1. BaAl₂SiS₆ [P1, triclinic]: HSE06 calculated least direct gap 3.87 eV
2. α-SnSe: r2SCAN calculated least direct gap 1.35 eV; vs lab value: smallest direct gap 1.2 eV (orthorhombic, 300 K)
3. AlAsO₃ [P3̄1c, trigonal]: HSE06 calculated least direct gap 5.60 eV
4. TiFeH₆ [P6₃mc, hexagonal]: PBE calculated least direct gap 1.30 eV
5. BaAg2S2 [I4/mmm]: HSE06 calculated least direct gap 1.93 eV, density 6.07 g/cm³
6. Na₃ScTiS₅ [Cm, monoclinic]: HSE06 calculated least direct gap 1.58 eV
7. CsAgCl₂ [C2/c, monoclinic]: r2SCAN calculated least direct gap 3.17 eV
8. Ca₂Zn₂P₂Te [P6₃/mmc, hexagonal]: HSE06 calculated least direct gap 1.41 eV
9. SrGe(BO₃)₂ [P2₁/c, monoclinic]: PBE0 calculated least direct gap 7.19 eV, density 4.26 g/cm³
10. LuScF₆ [Fm3̄m, cubic]: r2SCAN0 calculated least direct gap 10.77 eV, density 3.92 g/cm³, energy above competing phases 37 meV/atom
11. CsMnF₄ [Pbam, orthorhombic]: r2SCAN+U+rVV10 calculated least direct gap 2.07 eV
12. CsBaSb [P4/nmm]: HSE06 calculated least direct gap 1.68 eV
13. YAlO₃ [Pnma, orthorhombic]: r2SCANh calculated least direct gap 7.20 eV, density 5.38 g/cm³; vs lab value: density 5.35 g/cm³ (orthorhombic, single crystal, undoped)
14. BaPdF₄ [I4/mcm, tetragonal]: HSE06 calculated least direct gap 3.82 eV, density 5.05 g/cm³, energy above competing phases -25 meV/atom; vs lab value: density 5.17 g/cm³ (KBrF4 type, pycnometry)
15. LiMgAs [F-43m]: HSE06 calculated least direct gap 2.55 eV
16. MnFeF₆ [P2₁/c, monoclinic]: r2SCAN+U calculated least direct gap 1.59 eV
17. CsNa₂Zn₃Sb₃ [P6̄2m, hexagonal]: HSEsol calculated least direct gap 1.21 eV, density 4.51 g/cm³, energy above competing phases 72 meV/atom
18. CsAg₂TaS₄ [I4̄2m, tetragonal]: HSE06 calculated least direct gap 1.75 eV
19. Li₂SeO₄·H₂O [P2₁, monoclinic]: PBE calculated least direct gap 4.15 eV
20. KCrF6 [R-3]: r2SCAN calculated least direct gap 0.70 eV
21. TlLuZrS₆ [Pmmm, orthorhombic]: HSE06 calculated least direct gap 0.97 eV
22. CrO(OH) [R3m, rhombohedral]: r2SCAN+U calculated least direct gap 3.37 eV
23. Ba2LuNbO6 [Fm-3m]: r2SCANh calculated least direct gap 4.40 eV, density 7.23 g/cm³, energy above competing phases -85 meV/atom
24. RbMnFeSe3 [C2221]: HSE06 calculated least direct gap 1.82 eV